First-principles data

cubic Ta3Ag (Pm-3n, no. 223); AM05; density of electronic states g(E) within roughly 0.4 eV on either side of the Fermi level: 1.159 states/eV per atom
orthorhombic InAlBSb3 (Imm2, no. 44); DFT-LDA; density of electronic states g(E) within roughly 0.4 eV on either side of the Fermi level: 0.112 states/eV per atom
tetragonal SrIn6Ga2 (P4/mmm, no. 123), thallium atom occupying a gallium lattice site (Tl_{Ga}), 1 of 8 replaced; vdW-DF2; density of electronic states g(E) within roughly 0.4 eV on either side of the Fermi level: 0.450 states/eV per atom
Ti8O15 (P-1), N substituting for O (site 14 of 15), 1 in 30; DFT-LDA; density of electronic states g(E) within roughly 0.4 eV on either side of the Fermi level: 0.470 states/eV per atom; net magnetic moment of the simulation cell (spin only): 0.003 μB; maximum spin magnetic moment on a single atom: 0.001 μB
La2TiZnAs2O2 (P-4m2); DFT (PBEsol); density of electronic states g(E) within roughly 0.4 eV on either side of the Fermi level: 0.514 states/eV per atom
rhombohedral Ti3Ta2Al2C3 (R-3m, no. 166); BEEF-vdW; density of electronic states g(E) within roughly 0.4 eV on either side of the Fermi level: 0.320 states/eV per atom
Re3P4 (P-1), neutral P vacancy (next to 5 Re), 35-atom cell; DFT (PBEsol); density of electronic states g(E) within roughly 0.4 eV on either side of the Fermi level: 0.448 states/eV per atom
cubic TaCo4Ag (F-43m, no. 216); HISS; density of electronic states g(E) within roughly 0.4 eV on either side of the Fermi level: 0.453 states/eV per atom; electron spin polarization in an energy window around EF: -34.15 %; maximum spin magnetic moment on a single atom: 1.972 μB